Simulation summary

formula; case; method; remark; result
monoclinic Ga2O3; In–Zn complex (In(Ga)–Zn(Ga)), charge -1, on the Ga site with 6 O at 1.94 to 2.07 Å, atom: In with 6 O at 2.09 to 2.21 Å, part of the defect; HSE06 ΔSCF on r2SCAN geometries; such values missed their lab check, which had only other elements; In 3d BE shift referenced to the indium-on-gallium defect with charge 0 -0.46 eV
non-crystalline In-Zn oxide of metal composition In:Zn = 2:1; "In atom (neighbours O at 2.04, 2.14, 2.16, 2.16 and 2.17 Å; nearest metal Zn at 3.18 Å), defect-free, quenched sample 6"; HSE06 ΔSCF on r2SCAN geometries; "not checked against measurements; a learned potential made the glass"; In 3d chemical shift in binding energy, referenced to the average of all In sites in the defect-free film 0.11 eV
amorphous indium gallium zinc oxide with an atomic ratio of In:Ga:Zn = 2:1:2; "In atom (with a share of the trapped electrons; neighbours O at 2.09, 2.16 and 2.19 Å; nearest metal Zn at 2.71 Å; 2.82 Å from the defect) at an O vacancy holding one H (charge -1; as H on metal; the missing O was bonded to 1 Ga and 3 Zn; nearest metals Zn at 1.7 Å, Ga at 2.1 Å, Zn at 2.5 Å, Zn at 2.8 Å and In at 2.8 Å)"; LAK ΔSCF on r2SCAN geometries; "not checked against measurements; a learned potential made the glass; it may ionize in a larger cell; metals trap two of the electrons, and in HSE06 such forms are almost never as stable as charge +1; without the cell's charged background, about 0.2 eV higher per unit of positive charge"; In 3d chemical shift in binding energy, referenced to the average of all In sites in the defect-free film -0.08 eV
amorphous SiO2 on an amorphous InGaZnO4 substrate; "In atom (bonded to 3 O at 2.00 to 2.27 Å and 1 N at 2.09 Å; bonded to the added N; 0.1 Å into the amorphous SiO2 from the interface) at an O vacancy with added N (charge -1; 1.3 Å into the amorphous InGaZnO4 from the interface) in a stack"; r2SCAN ΔSCF on HSE06 geometries; "atoms' shifts narrowly missed their lab check; one small model of the interface; includes this model's interface dipole"; In 3d core-electron binding energy shift (ΔCEBE), zeroed at the interior average of the amorphous InGaZnO4 film without the defect -0.47 eV
amorphous indium gallium zinc oxide with an atomic ratio of In:Ga:Zn = 3:1:2; "In atom (neighbours O at 2.13, 2.16, 2.16, 2.24, 2.27 and 2.28 Å; nearest metal Ga at 2.94 Å; 1.95 Å from the defect) at an O vacancy (charge +2; the missing O was bonded to 2 In, 1 Ga and 1 Zn; nearest metals In at 1.9 Å, Ga at 2.0 Å, In at 2.6 Å, In at 2.9 Å and Zn at 3.2 Å)"; r2SCAN ΔSCF; "not checked against measurements; a learned potential made the glass; includes a lasting rearrangement of the glass; without the cell's charged background, about 0.2 eV higher per unit of positive charge"; In 3d chemical shift in binding energy, referenced to the average of all In sites in the defect-free film 0.23 eV
a-InGaZnO4 model prepared by cooling at 3 K/ps; "In atom (neighbours O at 2.03, 2.10, 2.10, 2.29 and 2.36 Å; nearest metal Zn at 3.08 Å; 2.25 Å from the defect) at an O vacancy (charge +2; the missing O was bonded to 1 In and 1 Ga; nearest metals In at 2.3 Å, Zn at 2.9 Å, Ga at 3.1 Å, In at 3.2 Å and In at 3.3 Å)"; HSE06 ΔSCF on r2SCAN geometries; "not checked against measurements; a learned potential made the glass; includes a lasting rearrangement of the glass; without the cell's charged background, about 0.2 eV higher per unit of positive charge"; In 3d chemical shift in binding energy, referenced to the average of all In sites in the defect-free film 0.70 eV
amorphous In-Ga-Zn oxide (In:Ga:Zn = 3:1:1); "In atom (with a share of the trapped electrons; neighbours O at 2.12, 2.16, 2.18 and 2.44 Å; nearest metal Ga at 2.70 Å; 1.44 Å from the defect) at an O vacancy with one H 2.9 Å away (charge -1; as H on metal; the missing O was bonded to 2 In, 1 Ga and 1 Zn; the metals nearest to the vacant site are In at 1.4 Å, Ga at 1.7 Å, In at 2.5 Å, Zn at 2.5 Å and In at 3.6 Å)"; HSE06 ΔSCF on r2SCAN geometries; "not checked against measurements; a learned potential made the glass; metals trap two of the electrons, and in HSE06 such forms are almost never as stable as charge +1; without the cell's charged background, about 0.2 eV higher per unit of positive charge"; In 3d chemical shift in binding energy, referenced to the average of all In sites in the defect-free film -0.25 eV
amorphous indium gallium zinc oxide with an atomic ratio of In:Ga:Zn = 3:2:1; "In atom (neighbours O at 2.08, 2.12, 2.12, 2.23 and 2.31 Å; nearest metal Ga at 3.03 Å; 2.24 Å from the defect) at an O vacancy (charge +2; the missing O was bonded to 1 In, 1 Ga and 1 Zn; nearest metals In at 2.2 Å, Ga at 2.5 Å, Zn at 2.7 Å, Zn at 2.7 Å and In at 3.5 Å)"; HSE06 ΔSCF on r2SCAN geometries; "not checked against measurements; a learned potential made the glass; without the cell's charged background, about 0.2 eV higher per unit of positive charge"; In 3d chemical shift in binding energy, referenced to the average of all In sites in the defect-free film 0.76 eV
non-crystalline In-Zn oxide of metal composition In:Zn = 5:1; "In atom (with a share of the trapped electrons; neighbours O at 2.18, 2.25, 2.28, 2.30 and 2.41 Å; nearest metal In at 3.14 Å; 1.65 Å from the defect) at an O vacancy (charge 0; the missing O was bonded to 3 In; nearest metals In at 1.7 Å, In at 1.8 Å, In at 2.1 Å, In at 3.5 Å and In at 3.8 Å)"; r2SCAN ΔSCF; "not checked against measurements; a learned potential made the glass; it may ionize in a larger cell"; In 3d chemical shift in binding energy, referenced to the average of all In sites in the defect-free film -0.02 eV
non-crystalline In-Ga oxide of metal composition In:Ga = 2:1; nearest metal to an H on metal at interstitial H (charge -1); LAK ΔSCF on r2SCAN geometries; "not checked against measurements; a learned potential made the glass; without the cell's charged background, about 0.2 eV higher per unit of positive charge; some sites include a lasting rearrangement of the glass; most sites probably have a lower form"; "In 3d binding energy minus its mean value in the defect-free film (averaged over 21 In sites) -0.15 eV; lowest In 3d binding energy shift among 21 In sites with respect to the In average in the defect-free film -0.70 eV; In 3d BE shift vs. the defect-free film's In mean (highest of 21 sites occupied by In) 0.43 eV; mean In 3d binding-energy shift of the 4 sites coordinated by 4 O and 1 H, referenced to the mean for In in the defect-free film -0.10 eV; mean In 3d binding-energy shift of the 14 sites coordinated by 5 O and 1 H, referenced to the mean for In in the defect-free film -0.21 eV; mean In 3d binding-energy shift of the 3 sites coordinated by 6 O and 1 H, referenced to the mean for In in the defect-free film 0.04 eV"
amorphous HfO2 on amorphous In2O3; "In atom (bonded to 5 O at 2.13 to 2.23 Å; 4.7 Å from the defect's centre; 6.1 Å into the amorphous In2O3 from the other interface) at N on O's site with added H (charge +6; 4.6 Å into the amorphous In2O3 from the interface) in a stack"; r2SCAN ΔSCF on HSE06 geometries; "atoms' shifts narrowly missed their lab check; one small model of the interface; includes a wider rearrangement of the stack; an unsure alignment; atoms move off their sites"; In 3d binding energy shift with respect to the same atom without the defect 0.81 eV
non-crystalline In-Ga oxide of metal composition In:Ga = 1:1; "In atom (neighbours O at 2.12, 2.15, 2.20 and 2.23 Å; H at 1.85 Å; nearest metal In at 3.30 Å; 1.85 Å from the defect) at an O vacancy holding one H (charge +1; as H on metal; the missing O was bonded to 2 In and 2 Ga; nearest metals Ga at 2.1 Å, In at 2.2 Å, Ga at 2.4 Å, In at 2.9 Å and In at 3.4 Å)"; LAK ΔSCF on r2SCAN geometries; "not checked against measurements; a learned potential made the glass; the structure isn't a minimum in HSE06; without the cell's charged background, about 0.2 eV higher per unit of positive charge"; In 3d chemical shift in binding energy, referenced to the average of all In sites in the defect-free film 0.54 eV